Computed values

| Formula | Symmetry | Functional | net magnetic moment μ [μB per atom] |
|---|---|---|---|
| FrCrTe2 | R-3m, #166 | TASK | 0.75 |
| USiO4 | I41/amd | HSE06 hybrid DFT | 0.33 |
| MgFeRh4Al2 | P4/mmm, #123 | r2SCAN meta-GGA | 0.56 |
| Ti2FeCo9 | P4/mmm | DFT (PBEsol) | 0.95 |